Simulation summary

Calculations on Y3Al [Pm-3m] with PBEsol yield a mean atomic volume of 26.2 A^3/atom.
With PET-OMAD-S (machine-learned potential), we obtain for ordered Ba2Al0.5In0.5SnP [Pm] an incompressibility of 23 GPa.
With LDA, we obtain for Hf3Ti3CoSb2 [P-62m] a mean atomic volume of 18.1 A^3/atom.
Calculations on Au2HgGeS3Se [Cm] with HSE06 (remark: doubtful: it relaxed to a cell whose proportions differ from the given one's by over 8%) yield an effective mass of electrons of 0.48 m0.